Compound  System  Theory  Remark  Result
wurtzite AlN co-doped with Mg (8.33% of cation sites) and V (4.17% of cation sites)  fully relaxed, single Al₄₂Mg₄V₂N₄₈ SQS  DFT (LDA)  -  static permittivity perpendicular to c (at fixed strain) 8.82; static permittivity along c (at fixed strain) 10.60
wurtzite BeO with Mg on 16.7% of the cation sites  stress-free, one quasi-random Be40Mg8O48 cell  DFT-HSE06  not checked against measurements  static permittivity perpendicular to c (at fixed strain) 7.24; static permittivity along c (at fixed strain) 8.52; optical permittivity perpendicular to c 2.91; optical permittivity along c 2.95
wurtzite Zn₀.₆₇Mg₀.₃₃O:Zr with 4.17% cation-site substitution and 4.17% of cation sites vacant for charge compensation  fully relaxed, single Zn₂₈Mg₁₆Zr₂O₄₈ SQS  DFT-HSE06  not checked against measurements  static permittivity perpendicular to c (at fixed strain) 7.09; static permittivity along c (at fixed strain) 10.65
Be-substituted wurtzite Zn₀.₆₇Mg₀.₃₃O (16.7% cation-site substitution)  fully relaxed, single Zn₂₄Mg₁₆Be₈O₄₈ SQS  DFT-PBEsol  not checked against measurements  static permittivity perpendicular to c (at fixed strain) 8.05; static permittivity along c (at fixed strain) 9.14
wurtzite AlN co-doped with Be (8.33% of cation sites) and Ti (8.33% of cation sites)  fully relaxed, single Al₄₀Be₄Ti₄N₄₈ SQS  DFT-PBEsol  -  static permittivity perpendicular to c (at fixed strain) 9.40; static permittivity along c (at fixed strain) 12.29
wurtzite AlN with Li on 4.17% of the cation sites and Ti on 8.33% of the cation sites  stress-free, one quasi-random Al42Ti4Li2N48 cell  DFT (LDA)  -  static permittivity perpendicular to c (at fixed strain) 8.93; static permittivity along c (at fixed strain) 11.04
wurtzite AlN with Be on 12.5% of the cation sites and compensating vacancies on 4.17% of the N sites  stress-free, one quasi-random Al42Be6N46 cell  DFT (LDA)  -  static permittivity perpendicular to c (at fixed strain) 8.01; static permittivity along c (at fixed strain) 9.68
Mg-substituted wurtzite ZnO (16.7% cation-site substitution)  (0001) film, in-plane biaxial strain -2%, a single quasi-random Zn₄₀Mg₈O₄₈ configuration  DFT-r2SCAN  not checked against measurements  static permittivity perpendicular to c (at fixed strain) 7.74; static permittivity along c (at fixed strain) 8.46
wurtzite AlN co-doped with Zn (12.5% of cation sites) and Sn (12.5% of cation sites)  fully relaxed, single Al₃₆Zn₆Sn₆N₄₈ SQS  DFT-PBEsol  -  static permittivity perpendicular to c (at fixed strain) 9.54; static permittivity along c (at fixed strain) 11.36
La-substituted wurtzite Al₀.₇₅Sc₀.₂₅N (8.33% cation-site substitution)  fully relaxed, single Al₃₂Sc₁₂La₄N₄₈ SQS  r²SCAN+rVV10  -  static permittivity perpendicular to c (at fixed strain) 10.83; static permittivity along c (at fixed strain) 14.72
wurtzite ZnO with Sr on 4.17% of the cation sites  stress-free, one quasi-random Zn46Sr2O48 cell  DFT (LDA)  not checked against measurements  static permittivity perpendicular to c (at fixed strain) 9.32; static permittivity along c (at fixed strain) 10.15
wurtzite AlN with Mg on 25% of the cation sites and W on 8.33% of the cation sites  stress-free, one quasi-random Al32Mg12W4N48 cell  r²SCAN+rVV10  -  static permittivity perpendicular to c (at fixed strain) 9.41; static permittivity along c (at fixed strain) 11.45
wurtzite GaN with Sc on 41.7% of the cation sites  (0001) film at -2% biaxial strain, one quasi-random Ga28Sc20N48 cell  DFT (LDA)  not checked against measurements  static permittivity perpendicular to c (at fixed strain) 10.94; static permittivity along c (at fixed strain) 12.86
wurtzite AlN with In on 8.33% of the cation sites, with the dopants confined to every second basal plane  stress-free, Al44In4N48 cell  r²SCAN+rVV10  -  static permittivity perpendicular to c (at fixed strain) 8.08; static permittivity along c (at fixed strain) 9.43
wurtzite Al₀.₆₇Sc₀.₃₃N co-doped with Mg (8.33% of cation sites) and Ti (8.33% of cation sites)  fully relaxed, single Al₂₄Sc₁₆Ti₄Mg₄N₄₈ SQS  DFT-PBEsol  -  static permittivity perpendicular to c (at fixed strain) 10.82; static permittivity along c (at fixed strain) 19.44
wurtzite AlN co-doped with Zn (33.3% of cation sites) and Ta (16.7% of cation sites)  fully relaxed, single Al₂₄Zn₁₆Ta₈N₄₈ SQS  DFT-HSE06  functionals disagree widely  static permittivity perpendicular to c (at fixed strain) 10.06; static permittivity along c (at fixed strain) 14.37
wurtzite AlN with Ca on 16.7% of the cation sites and Hf on 16.7% of the cation sites  (0001) film at -1% biaxial strain, one quasi-random Al32Ca8Hf8N48 cell  DFT-PBEsol  not checked against measurements  static permittivity perpendicular to c (at fixed strain) 10.19; static permittivity along c (at fixed strain) 12.78
Mg-substituted wurtzite ZnO (66.7% cation-site substitution)  (0001) film, in-plane biaxial strain -2%, a single quasi-random Mg₃₂Zn₁₆O₄₈ configuration  DFT-PBEsol  not checked against measurements  static permittivity perpendicular to c (at fixed strain) 6.52; static permittivity along c (at fixed strain) 7.37
wurtzite ZnO with Sn on 4.17% of the cation sites and compensating vacancies on 4.17% of the cation sites  stress-free, one quasi-random Zn44Sn2O48 cell  r²SCAN+rVV10  not checked against measurements  static permittivity perpendicular to c (at fixed strain) 8.95; static permittivity along c (at fixed strain) 11.47
Lu-substituted wurtzite GaN (33.3% cation-site substitution)  (0001) film, in-plane biaxial strain +3%, a single quasi-random Ga₃₂Lu₁₆N₄₈ configuration  DFT-PBEsol  not checked against measurements  static permittivity perpendicular to c (at fixed strain) 12.00; static permittivity along c (at fixed strain) 16.31
wurtzite AlN:Ge with 18.8% cation-site substitution and 6.25% of cation sites vacant for charge compensation  fully relaxed, single Al₃₆Ge₉N₄₈ SQS  DFT-HSE06  -  static permittivity perpendicular to c (at fixed strain) 8.11; static permittivity along c (at fixed strain) 10.13
wurtzite Al0.75Sc0.25N with Hf on 6.25% of the cation sites and compensating vacancies on 2.08% of the cation sites  (0001) film at +1% biaxial strain, one quasi-random Al32Sc12Hf3N48 cell  r²SCAN+rVV10  not checked against measurements  static permittivity perpendicular to c (at fixed strain) 9.59; static permittivity along c (at fixed strain) 15.57
wurtzite GaN with Lu on 4.17% of the cation sites  stress-free, one quasi-random Ga46Lu2N48 cell  r²SCAN+rVV10  not checked against measurements  static permittivity perpendicular to c (at fixed strain) 9.69; static permittivity along c (at fixed strain) 10.76
In-substituted wurtzite AlN (33.3% cation-site substitution)  (0001) film, in-plane biaxial strain 0%, a single quasi-random Al₃₂In₁₆N₄₈ configuration  DFT-PBEsol  not checked against measurements  static permittivity perpendicular to c (at fixed strain) 9.70; static permittivity along c (at fixed strain) 11.14